First-principles data

compound	case	theory	remark	E_seg,min (from a substitutional site in bulk IrAl, negative if bound) [eV]
Ta→Al substitution (Ta in place of Al) at the Σ3 (112)[1-10] symmetric tilt GB in CsCl-structure IrAl	areal solute density 1/0.88 nm⁻²	DFT-PBEsol	not checked against measurements	-0.93